Simulation summary

Crystal	Case	Functional	Remark	Result
monoclinic HfO$_2$	substitutional Rh on the Hf site (Rh$_{\mathrm{Hf}}$), spin-polarized, total moment 1 μB at charge state -4 and 0 μB at charge state -5	HSE06 + one-dimensional multiphonon theory	one charge is never the lowest (negative U); the repulsion is overstated; such values missed their lab check badly, and real capture can be far faster	direct MPE electron capture cross section at 300 K (initial charge -4) 1.5e-23 cm²; direct MPE electron capture cross section at 450 K (initial charge -4) 2.6e-22 cm²; direct multiphonon electron capture coefficient at 300 K for the defect in charge state -4 1.4e-16 cm³/s; activation energy of the electron capture cross-section near 300 K, charge state -4 0.20 eV
4H-SiC	interstitial Mo atom (Mo$_{\mathrm{i}}$), spin-polarized, total moment 1 μB at charge state +1 and 0 μB at charge state 0	r2SCAN + one-dimensional multiphonon theory with HSE06 coupling	other routes probably dominate; such values missed their lab check badly, and real capture can be far faster	hole-capture cross section of the 0 charge state at 300 K, direct multiphonon process 4e-23 cm²